## amorphous InGaZnO4 (cooled at 270 K/ps), Zn atom (bonded to 4 O at 1.89 to 1.99 Å), defect-free, quenched sample 2
r²SCAN with semicore states results
remark: such values missed their lab check; a learned potential made the glass
quadrupole coupling C_Q of ⁶⁷Zn: 21.8 MHz

## amorphous In-Ga-Zn oxide (In:Ga:Zn = 1:1:4), Zn atom (bonded to 5 O; 3.84 Å from the defect) at an O vacancy (charge +2; the missing O was bonded to 1 Ga and 3 Zn; nearest metals Zn at 1.8 Å, Zn at 2.3 Å, Zn at 2.3 Å, Ga at 2.3 Å and Ga at 3.2 Å)
HSE06 on r²SCAN geometries results
remark: such values missed their lab check; a learned potential made the glass; includes a lasting rearrangement of the glass
quadrupole coupling C_Q of ⁶⁷Zn: 24.1 MHz

## non-crystalline In–Ga–Zn oxide with [In]:[Ga]:[Zn] = 2:1:2, Zn atom (bonded to 4 O; 4.00 Å from the defect) at an O vacancy holding one H (charge +1; as H on metal; the missing O was bonded to 1 In, 1 Ga and 1 Zn; nearest metals Ga at 1.8 Å, Zn at 1.9 Å, In at 2.2 Å, In at 3.5 Å and Ga at 3.5 Å)
HSE06 on r²SCAN geometries results
remark: such values missed their lab check; a learned potential made the glass
quadrupole coupling C_Q of ⁶⁷Zn: 30.2 MHz

## amorphous In-Zn oxide (In:Zn = 1:3), Zn atom (bonded to 4 O; 2.74 Å from the defect) at an O vacancy holding one H (charge +1; as H on metal; the missing O was bonded to 2 In and 2 Zn; nearest metals In at 2.1 Å, Zn at 2.2 Å, In at 2.5 Å, Zn at 2.7 Å and Zn at 2.7 Å)
HSE06 on r²SCAN geometries results
remark: such values missed their lab check; a learned potential made the glass
quadrupole coupling C_Q of ⁶⁷Zn: 35.1 MHz

## non-crystalline In–Ga–Zn oxide with [In]:[Ga]:[Zn] = 1:3:6, Zn atom (bonded to 4 O; 3.31 Å from the defect) at interstitial H (charge -1; as H on metal; nearest metals Zn at 1.7 Å, Zn at 1.7 Å, Zn at 2.9 Å, Ga at 3.0 Å and Zn at 3.3 Å)
HSE06 on r²SCAN geometries results
remark: such values missed their lab check; a learned potential made the glass; usually not the lowest form at this charge; includes a lasting rearrangement of the glass
quadrupole coupling C_Q of ⁶⁷Zn: 27.7 MHz

## non-crystalline In–Ga–Zn oxide with [In]:[Ga]:[Zn] = 3:1:2, Zn atom (neighbours O at 1.97, 1.99, 2.08 and 2.18 Å; H at 1.78 Å; nearest metal Zn at 2.82 Å; 1.78 Å from the defect) at interstitial H (charge -1; as H on metal; nearest metals Zn at 1.8 Å, In at 1.8 Å, Ga at 2.3 Å, Zn at 2.6 Å and In at 3.5 Å)
LAK on r²SCAN geometries results
remark: such values missed their lab check; a learned potential made the glass; usually not the lowest form at this charge; the sign means little, as η is near 1
quadrupole coupling C_Q of ⁶⁷Zn: 12.4 MHz
field-gradient asymmetry η: 0.92

## amorphous In-Ga-Zn oxide (In:Ga:Zn = 1:1:2), Zn atom (bonded to 4 O; 3.21 Å from the defect) at interstitial H (charge -1; as H on metal; nearest metals Zn at 1.8 Å, In at 1.9 Å, Zn at 2.9 Å, Ga at 3.0 Å and Zn at 3.2 Å)
LAK on r²SCAN geometries results
remark: such values missed their lab check; a learned potential made the glass; usually not the lowest form at this charge
quadrupole coupling C_Q of ⁶⁷Zn: 30.1 MHz

## amorphous indium-zinc oxide (1:1 In:Zn), Zn atom (bonded to 4 O; 3.70 Å from the defect) at interstitial H (charge +1; as a hydroxyl; nearest metals Zn at 2.5 Å, Zn at 2.6 Å, Zn at 2.6 Å, Zn at 2.7 Å and Zn at 2.7 Å)
LAK on r²SCAN geometries results
remark: such values missed their lab check; a learned potential made the glass; the structure isn't a minimum in HSE06; includes a lasting rearrangement of the glass
quadrupole coupling C_Q of ⁶⁷Zn: -31.9 MHz

## amorphous gallium-zinc oxide (1:5 Ga:Zn), Zn atom (bonded to 4 O; 3.93 Å from the defect) at interstitial H (charge -1; as a hydroxyl; nearest metals Zn at 2.5 Å, Zn at 2.5 Å, Zn at 2.6 Å, Zn at 2.6 Å and Zn at 3.1 Å)
r²SCAN results
remark: such values missed their lab check; a learned potential made the glass; metals trap two of the electrons, and in HSE06 such forms are almost never as stable as charge +1; includes a lasting rearrangement of the glass
quadrupole coupling C_Q of ⁶⁷Zn: -18.2 MHz
field-gradient asymmetry η: 0.34